When O-vacancy defect near the interface of an amorphous La₂O₃ film on amorphous SiO₂ (1.5 Å deep in the a-La₂O₃ layer measured from interface 2, bonded to 4 La) is calculated with TASK (remark: one site in one model; shallow levels aren't counted; a nearby site is lower; a lower state of another sort isn't counted; a lower structure may be missing), the stable charge state q at E_F = E_V (amorphous La₂O₃) is 2 e and the charge state of lowest formation energy at the conduction band minimum of amorphous La₂O₃ is 0.00 e.